First-principles data

NiAl (space group Pm-3m), dissolved K, rich limits set by the pure elements or spontaneous vacancies, ignoring other compounds
functional: PBEsol on r2SCAN geometries
remark: the same calculation in r2SCAN missed its lab check; may not be converged with the cell's size; this route is in doubt
equilibrium activation energy for diffusion by the Ni vacancy mechanism, relative to its most stable site (Ni-rich limit): 5.53 eV
equilibrium Ea for Ni-vacancy-assisted diffusion from the ground-state site, Al-rich: 2.49 eV